compound  case  theory  remark  log10 of the reaction probability per surface collision at 250 °C
bare (110) face of molybdenum  reaction [C6H5N]H* + Si(NCO)4 → [C6H5N]Si(NCO)3* + HNCO at a full inhibitor layer of aniline (bound by aniline → C6H6N* + ½ H2; 2.6 per nm²), 1.54 nm² slab cell, gas phase at 10 Pa  transition-state theory on optB88-vdW//r2SCAN+rVV10  not checked against measurements; a higher saddle may lie on the way; no saddle was found; the products lie above the transition state; with estimated vibrations  -11.0